First-principles data

| Compound | Space group | Case | Theory | Remark | Result |
|---|---|---|---|---|---|
| SrGeTeO6 | P312 | hole transport | HSE06+SOC | The holes are so heavy that they may hop rather than move in bands, which the calculation assumes | Seebeck coefficient (1e+18 cm⁻³ doping, 300 K) 822 uV/K; Seebeck coefficient (1e+19 cm⁻³ doping, 300 K) 623 uV/K; Seebeck coefficient (1e+20 cm⁻³ doping, 300 K) 425 uV/K; Seebeck coefficient (1e+21 cm⁻³ doping, 300 K) 227 uV/K |
| ordered AgInSe1.5S0.5 | C2 | hole transport | HSE06+SOC | - | Seebeck coefficient (1e+18 cm⁻³ doping, 300 K) 438 uV/K; Seebeck coefficient (1e+19 cm⁻³ doping, 300 K) 253 uV/K; Seebeck coefficient (1e+20 cm⁻³ doping, 300 K) 124 uV/K; Seebeck coefficient (1e+21 cm⁻³ doping, 300 K) 54 uV/K |
| SiSeS | C2/m | mobile electrons | r2SCAN+SOC | - | Seebeck coefficient (1e+18 cm⁻³ doping, 300 K) -530 uV/K; Seebeck coefficient (1e+19 cm⁻³ doping, 300 K) -332 uV/K; Seebeck coefficient (1e+20 cm⁻³ doping, 300 K) -146 uV/K; Seebeck coefficient (1e+21 cm⁻³ doping, 300 K) -38 uV/K |
| TiSrTeO6 | P312 | hole transport | HSE06+SOC | The holes are so heavy that they may hop rather than move in bands, which the calculation assumes | Seebeck coefficient (1e+18 cm⁻³ doping, 300 K) 784 uV/K; Seebeck coefficient (1e+19 cm⁻³ doping, 300 K) 586 uV/K; Seebeck coefficient (1e+20 cm⁻³ doping, 300 K) 387 uV/K; Seebeck coefficient (1e+21 cm⁻³ doping, 300 K) 186 uV/K |
| euclase (BeAlSiO5H) | - | hole transport | HSE06+SOC | - | Seebeck coefficient (1e+18 cm⁻³ doping, 300 K) 732 uV/K; Seebeck coefficient (1e+19 cm⁻³ doping, 300 K) 534 uV/K; Seebeck coefficient (1e+20 cm⁻³ doping, 300 K) 336 uV/K; Seebeck coefficient (1e+21 cm⁻³ doping, 300 K) 140 uV/K |
| SnMgF4 | P-1 | mobile electrons | HSE06+SOC | - | Seebeck coefficient (1e+18 cm⁻³ doping, 300 K) -655 uV/K; Seebeck coefficient (1e+19 cm⁻³ doping, 300 K) -458 uV/K; Seebeck coefficient (1e+20 cm⁻³ doping, 300 K) -266 uV/K; Seebeck coefficient (1e+21 cm⁻³ doping, 300 K) -104 uV/K |
| ZnK4P2 | R-3m | hole transport | r2SCAN+SOC | The undoped crystal's own electrons and holes change the coefficient by 10 μV/K or more up to 10¹⁸ per cm³ at 900 K, and the second set's often at heavier doping and lower temperature too. Those values hang on the gap, and on giving electrons and holes the same relaxation time. r2SCAN usually makes a gap too narrow. HSE06 gives these bands a gap of 1.69 eV | Seebeck coefficient (1e+18 cm⁻³ doping, 300 K) 762 uV/K; Seebeck coefficient (1e+19 cm⁻³ doping, 300 K) 563 uV/K; Seebeck coefficient (1e+20 cm⁻³ doping, 300 K) 365 uV/K; Seebeck coefficient (1e+21 cm⁻³ doping, 300 K) 166 uV/K |
| YZnPO | R-3m | electrons | r2SCAN+SOC | - | Seebeck coefficient (1e+18 cm⁻³ doping, 300 K) -621 uV/K; Seebeck coefficient (1e+19 cm⁻³ doping, 300 K) -424 uV/K; Seebeck coefficient (1e+20 cm⁻³ doping, 300 K) -230 uV/K; Seebeck coefficient (1e+21 cm⁻³ doping, 300 K) -73 uV/K |
| Ag2YSbS4 | P2/m | mobile electrons | r2SCAN+SOC | The undoped crystal's own electrons and holes change the coefficient by 10 μV/K or more up to 10¹⁸ per cm³ at 600 K and up to 10¹⁹ at 900 K, and the second set's often at heavier doping and lower temperature too. Those values hang on the gap, and on giving electrons and holes the same relaxation time. r2SCAN usually makes a gap too narrow. HSE06 gives these bands a gap of 0.79 eV | Seebeck coefficient (1e+18 cm⁻³ doping, 300 K) -403 uV/K; Seebeck coefficient (1e+19 cm⁻³ doping, 300 K) -217 uV/K; Seebeck coefficient (1e+20 cm⁻³ doping, 300 K) -85 uV/K; Seebeck coefficient (1e+21 cm⁻³ doping, 300 K) -39 uV/K |
| SrSiF6 | R-3m | electrons | HSE06+SOC | - | Seebeck coefficient (1e+18 cm⁻³ doping, 300 K) -405 uV/K; Seebeck coefficient (1e+19 cm⁻³ doping, 300 K) -214 uV/K; Seebeck coefficient (1e+20 cm⁻³ doping, 300 K) -69 uV/K |
| Zn2MgO3 | Immm | mobile electrons | HSE06+SOC | - | Seebeck coefficient (1e+18 cm⁻³ doping, 300 K) -326 uV/K; Seebeck coefficient (1e+19 cm⁻³ doping, 300 K) -146 uV/K; Seebeck coefficient (1e+20 cm⁻³ doping, 300 K) -39 uV/K |
| HfAu2Te3 | C2/m | hole transport | HSE06+SOC | - | Seebeck coefficient (1e+18 cm⁻³ doping, 300 K) 493 uV/K; Seebeck coefficient (1e+19 cm⁻³ doping, 300 K) 303 uV/K; Seebeck coefficient (1e+20 cm⁻³ doping, 300 K) 143 uV/K; Seebeck coefficient (1e+21 cm⁻³ doping, 300 K) 41 uV/K |
| CaAgScF6 | P42nm | holes | HSE06+SOC | The holes are so heavy that they may hop rather than move in bands, which the calculation assumes | Seebeck coefficient (1e+18 cm⁻³ doping, 300 K) 813 uV/K; Seebeck coefficient (1e+19 cm⁻³ doping, 300 K) 614 uV/K; Seebeck coefficient (1e+20 cm⁻³ doping, 300 K) 416 uV/K; Seebeck coefficient (1e+21 cm⁻³ doping, 300 K) 212 uV/K |
| ordered ZnTe0.2Se0.8 | R3m | mobile electrons | r2SCAN+SOC | The undoped crystal's own electrons and holes change the coefficient by 10 μV/K or more up to 10¹⁸ per cm³ at 900 K, and the second set's often at heavier doping and lower temperature too. Those values hang on the gap, and on giving electrons and holes the same relaxation time. r2SCAN usually makes a gap too narrow. HSE06 gives these bands a gap of 1.17 eV | Seebeck coefficient (1e+18 cm⁻³ doping, 300 K) -230 uV/K; Seebeck coefficient (1e+19 cm⁻³ doping, 300 K) -81 uV/K; Seebeck coefficient (1e+20 cm⁻³ doping, 300 K) -23 uV/K |
| SrGaAlSe4 | P4/nbm | holes | r2SCAN+SOC | - | Seebeck coefficient (1e+18 cm⁻³ doping, 300 K) 628 uV/K; Seebeck coefficient (1e+19 cm⁻³ doping, 300 K) 430 uV/K; Seebeck coefficient (1e+20 cm⁻³ doping, 300 K) 234 uV/K; Seebeck coefficient (1e+21 cm⁻³ doping, 300 K) 66 uV/K |
| CaB4O6F2 | P-1 | mobile electrons | r2SCAN+SOC | - | Seebeck coefficient (1e+18 cm⁻³ doping, 300 K) -441 uV/K; Seebeck coefficient (1e+19 cm⁻³ doping, 300 K) -248 uV/K; Seebeck coefficient (1e+20 cm⁻³ doping, 300 K) -88 uV/K |